Calculations on Cs2HgZrSe4 (Fddd) with r²SCAN+rVV10 yield a V$_{zz}$(Hg) of -14.2 ×10²¹ V/m² and a η$_{Q}$(Hg) of 0.06.

With r2SCAN, we obtain for La5IrGa2 (Pbam) a V$_{zz}$(Ir) of 34.1 ×10²¹ V/m², a η$_{Q}$(Ir) of 0.46, a magnitude of the Ir quadrupole coupling constant of 673 MHz and a maximum iridium nuclear quadrupole resonance (NQR) frequency of 348 MHz.

With r2SCAN, we obtain for Sr2Pt3Sn (R-3m) a V$_{zz}$(Pt) of -15.5 ×10²¹ V/m² and a η$_{Q}$(Pt) of 0.21.

With r2SCAN, we obtain for orthorhombic Y$_{4}$AuGe$_{8}$ (#25) a V$_{zz}$(Au) of -3.91 ×10²¹ V/m², a η$_{Q}$(Au) of 0.68, a magnitude of the Au quadrupole coupling constant of 51.7 MHz and a maximum gold nuclear quadrupole resonance (NQR) frequency of 27.8 MHz.

With r2SCAN, we obtain for cubic La$_{3}$Ir$_{4}$Sn$_{4}$ (#217) a V$_{zz}$(Ir) of -3.88 ×10²¹ V/m² and a η$_{Q}$(Ir) of 0.00.

With r2SCAN, we obtain for Rb2PtAuO4 (Amm2) a V$_{zz}$(Au) of -18.8 ×10²¹ V/m², a η$_{Q}$(Au) of 0.89, a magnitude of the Au quadrupole coupling constant of 249 MHz and a maximum gold nuclear quadrupole resonance (NQR) frequency of 140 MHz.

Calculations on monoclinic KHgPS$_{4}$ (#11) with r²SCAN+rVV10 yield a V$_{zz}$(Hg) of -28.7 ×10²¹ V/m² and a η$_{Q}$(Hg) of 0.68.

With r2SCAN, we obtain for monoclinic Tl$_{2}$OsO$_{2}$F$_{4}$ (#12) a V$_{zz}$(Os) of -47.4 ×10²¹ V/m², a η$_{Q}$(Os) of 0.02, a magnitude of the Os quadrupole coupling constant of 986 MHz and a maximum osmium nuclear quadrupole resonance (NQR) frequency of 493 MHz.

Calculations on tetragonal Sc$_{2}$TaIr$_{5}$B$_{2}$ (#127) with r2SCAN yield a V$_{zz}$(B) of -0.36 ×10²¹ V/m², a magnitude of the B quadrupole coupling constant of 0.354 MHz and a maximum boron nuclear quadrupole resonance (NQR) frequency of 0.178 MHz.

With r²SCAN+rVV10, we obtain for monoclinic Ba$_{4}$IrBr$_{4}$ (#12) a V$_{zz}$(Ir) of 25.4 ×10²¹ V/m², a η$_{Q}$(Ir) of 0.21, a magnitude of the Ir quadrupole coupling constant of 501 MHz and a maximum iridium nuclear quadrupole resonance (NQR) frequency of 252 MHz.

Calculations on Mg2Au2Zn (Immm) with r2SCAN yield a V$_{zz}$(Au) of 23.6 ×10²¹ V/m² and a η$_{Q}$(Au) of 0.76.

With r2SCAN, we obtain for orthorhombic CoPdPt (#63) a V$_{zz}$(Pt) of -7.74 ×10²¹ V/m² and a η$_{Q}$(Pt) of 0.25.